Simulation summary

PBEsol predicts that Be3CdSe3Te (R3m, #160) has an elastic tensor component C13 of 36.05 GPa, an elastic tensor component C33 of 113.6 GPa, an elastic tensor component C44 of 28.68 GPa, a Poisson's ratio (Voigt–Reuss–Hill average) of 0.285, a longitudinal sound speed in the polycrystalline material of 4.647 km s⁻¹ and a transverse elastic wave velocity in the polycrystal of 2.546 km s⁻¹.

r2SCAN predicts that AgCMnSc2 (P4/mmm, #123) (ε_[001] = +1%, uniaxial) has a lattice parameter a of 4.562 Å, a cell length c of 3.935 Å, a crystal density of 5.368 g/cm^3, an average nearest-neighbor distance of 2.302 Å, a minimum first-shell distance around Mn of 1.967 Å and a maximum first-shell bond length around manganese of 1.967 Å.

PBEsol gives Al4Ir6TaV (I4/mmm, #139) (ε_[001] = +2.4%, uniaxial) a min. optical phonon freq. at Γ (imag. as negative) of 86.26 1/cm.

r2SCAN predicts that ordered ZrIn0.5Al0.5 (Cmmm, #65) has a density of electronic states g(E) within roughly 0.2 eV on either side of the Fermi level of 0.622 states/eV per atom, an avg. Fermi velocity vF of 4.647 10⁵ m/s, a directionally averaged bare plasma frequency of 4.895 eV and a ρ × λ (directional average) of 11.82 10⁻¹⁶ Ω m².

MACE-MPA-0 (machine-learned potential) predicts that AlC2MgW4 (P-6m2, #187) has an elastic tensor component C44 of 74.95 GPa, a Poisson's ratio (Voigt–Reuss–Hill average) of 0.307, a longitudinal sound speed in the polycrystalline material of 4.402 km s⁻¹, a transverse elastic wave velocity in the polycrystal of 2.321 km s⁻¹ and a θD^el of 322.6 K.

r2SCAN gives GaTaV (Imma, #74) a lattice parameter a of 4.945 Å, a lattice parameter b of 5.049 Å, a cell length c of 7.254 Å, a crystal density of 11.06 g/cm^3, an average nearest-neighbor distance of 2.639 Å and a minimum first-shell distance around V of 2.472 Å.

HSE06 predicts that HfMoGa (Imma) has a density of electronic states g(E) within roughly 0.2 eV on either side of the Fermi level of 0.548 states/eV per atom.

HSE06+D3(BJ) gives SiGe3S4 (Cm) a highest phonon frequency at q = 0 for the cell used in the calculation of 546.7 1/cm and an energy of mixing ΔE_mix (reference states: SiS and GeS, both in space group Cmc21) of 0.517 meV/atom.

r2SCAN predicts that CaAg2GeS4 (I222) (-0.75% uniaxial strain along [100]) has a calculated direct band gap of 0.901 eV.

MACE-MPA-0 (machine-learned potential) predicts that C6MoSi4Ta (P3m1, #156) has an elastic tensor component C44 of 79.08 GPa, a Poisson's ratio (Voigt–Reuss–Hill average) of 0.274, a longitudinal sound speed in the polycrystalline material of 7.595 km s⁻¹, a transverse elastic wave velocity in the polycrystal of 4.241 km s⁻¹ and a θD^el of 621.6 K.

r2SCAN+SOC predicts that ordered K0.2Na0.8Cl (R-3m, #166) has an E_f of -2.11 eV per atom.

EAM (force field) gives Co3Ni2PdPt6 (P-1, #2) a θD^el of 283.5 K.